DFT results

1. cubic RuAl (110)/cubic Rb2O (110) interface, lattice match 4: r²SCAN+rVV10 shortest distance across 1.78 Å, interface dipole 4.13 eV
2. cubic LuMg (111)/trigonal La2O3 (0001) interface: r²SCAN+rVV10 shortest distance across 2.05 Å, interface dipole 0.751 eV
3. rhombohedral Ni3S2 (10-11)/tetragonal SrTiN2 (001) interface: r²SCAN+rVV10 shortest distance across 1.86 Å, interface dipole 2.65 eV
4. hexagonal BeO (11-20)/sillenite-type Bi12GeO20 (100) interface: r²SCAN+rVV10 shortest distance across 1.60 Å
5. face-centered cubic Ag (110)/orthorhombic Sc2Te3 (001) interface: r²SCAN+rVV10 shortest distance across 3.05 Å, interface dipole -0.349 eV
6. hexagonal AuSn (10-11)/t-HfO2 (101) interface: r²SCAN+rVV10 shortest distance across 2.11 Å, interface dipole 0.309 eV
7. orthorhombic YSi (001)/orthorhombic Bi2TeO5 (100) interface: r²SCAN+rVV10 shortest distance across 2.21 Å, interface dipole -0.00337 eV
8. hexagonal MnSb (10-10)/orthorhombic BiInO3 (100) interface: r²SCAN+rVV10 shortest distance across 1.96 Å, interface dipole 0.489 eV
9. face-centered cubic Ag (111)/trigonal AlPO4 (0001) interface: r²SCAN+rVV10 shortest distance across 2.27 Å, interface dipole -2.12 eV
10. cubic CoSi (111)/orthorhombic BaI2 (001) interface: r²SCAN+rVV10 shortest distance across 2.53 Å, interface dipole 1.52 eV
11. orthorhombic perovskite BaTiO3 (010)/cubic Si (100) interface, lattice match 2: r²SCAN+rVV10 shortest distance across 1.65 Å, interface dipole -1.56 eV
12. hexagonal close-packed Lu (10-10)/tetragonal ZnSnAs2 (101) interface: r²SCAN+rVV10 shortest distance across 2.69 Å, interface dipole -0.894 eV
13. hexagonal MoP (10-10)/monazite-type LaVO4 (010) interface: r²SCAN+rVV10 shortest distance across 1.61 Å, interface dipole 0.992 eV
14. tetragonal MoSi2 (101)/rhombohedral AlF3 (0001) interface: r²SCAN+rVV10 shortest distance across 1.66 Å, interface dipole -1.46 eV
15. Fm-3m Pd(100) on Pm-3m LaAlO3(100), fit 2: r²SCAN+rVV10 shortest distance across 2.12 Å, interface dipole 1.82 eV
16. orthorhombic CrB (021)/rhombohedral Ga2O3 (0001) interface: r²SCAN+rVV10 shortest distance across 1.38 Å, interface dipole 1.22 eV
17. tetragonal V3B2 (100)/monoclinic Ba2ZnO3 (001) interface: r²SCAN+rVV10 shortest distance across 1.92 Å, interface dipole 2.45 eV
18. cubic Mo3Ga (110)/orthorhombic Pb3O4 (100) interface: r²SCAN+rVV10 shortest distance across 1.97 Å, interface dipole -0.698 eV
19. fcc Cu (111)/tetragonal MgF2 (110) interface: r²SCAN+rVV10 shortest distance across 2.11 Å, interface dipole 0.250 eV
20. α-Ta (111)/trigonal TiS2 (0001) interface: r²SCAN+rVV10 shortest distance across 2.36 Å, interface dipole -2.12 eV
21. tetragonal NbP (101)/zircon-type ThSiO4 (110) interface: r²SCAN+rVV10 shortest distance across 1.75 Å, interface dipole 0.650 eV
22. α-Al (100)/cubic BaSnO3 (100) interface: r²SCAN+rVV10 shortest distance across 1.89 Å, interface dipole 1.66 eV
23. Fm-3m Ca(100) on P63/mmc WS2(0001): r²SCAN+rVV10 shortest distance across 2.78 Å, interface dipole -1.62 eV
24. CsCl-type HoMg (110)/tetragonal CuAlS2 (110) interface: r²SCAN+rVV10 shortest distance across 2.69 Å, interface dipole -0.589 eV
25. cubic Fe3O4 (100)/cubic CrN (100) interface: r²SCAN+rVV10 shortest distance across 2.02 Å, interface dipole 0.857 eV
26. P63/mcm Ta5N6(0001) on Fm-3m SrS(100): r²SCAN+rVV10 shortest distance across 2.44 Å, interface dipole 2.00 eV
27. Fm-3m Al(111) on I41md TaAs(001), fit 3: r²SCAN+rVV10 shortest distance across 2.65 Å, contact potential -0.344 eV
28. orthorhombic Cu2GeTe3 (010)/trigonal La2O3 (0001) interface: r²SCAN+rVV10 shortest distance across 1.97 Å, interface dipole 0.787 eV
29. R-3m PdCoO2(0001) on Pa-3 PtP2(100): r²SCAN+rVV10 shortest distance across 2.17 Å, interface dipole -0.886 eV
30. NaCl-type NdS (100)/cubic BN (100) interface: r²SCAN+rVV10 shortest distance across 2.29 Å, interface dipole -4.39 eV
31. bcc Cr (110)/cubic BN (110) interface: r²SCAN+rVV10 shortest distance across 2.04 Å, interface dipole -0.388 eV
32. rhombohedral KErTe2 (10-14)/cubic Si (111) interface, lattice match 4: r²SCAN+rVV10 shortest distance across 2.61 Å